{"compound": "SiO2(101) (α-cristobalite, single SiOH: 4.9 nm⁻²)", "system": "C atom (in C6H19N3Sb; bonded to 3 H and N; C-N 1.45 Å; one of 4 alike) of reacted Sb(NMe2)3 (turned into C6H19N3Sb (with H from the slab, on O)), adsorbed at an areal density of 0.61/nm²", "method": "HSE06 ΔSCF on r²SCAN+rVV10 geometries", "remark": "not checked against measurements; other products may be lower; less sure, as electrons probably drifted into a level that the hole pulls down", "core-level C 1s binding-energy shift (relative to C bonded to 3 H and N in gaseous Sb(NMe2)3) [eV]": 0.26}